Calculated properties

DFT (PBEsol) predicts that the (10-10) surface of PdNiCu2 (R-3m) (5.2 Å film) has a density of electronic states g(E) within roughly 0.2 eV on either side of the Fermi level of 1.015 states/eV per atom, a spin polarization ratio near the Fermi energy of -45.56 % and a largest local magnetic moment (spin contribution) of 0.656 Bohr magnetons.
DFT (r2SCAN) predicts that Nb12Mo3W (I4/mmm) has a density of 9.525 g/cm3, an average nearest-neighbor distance ⟨dNN⟩ of 2.818 Å, a unit-cell edge length a of 9.220 Å, a lattice parameter c of 6.507 Å, an average distance from Mo to its 8 nearest neighbors of 2.820 Å and an average distance from W to its 8 nearest neighbors of 2.826 Å.